Simulation summary

amorphous InGaZnO₄ quenched at 270 K/ps, O atom (bonded to 2 In and 2 Zn at 1.95 to 2.50 Å), undefected host, quenched structure no. 8
functional: HSE06 on r2SCAN geometries
remark: such values missed their lab check; a learned potential made the glass
quadrupole coupling C_Q of ¹⁷O: 2.26 MHz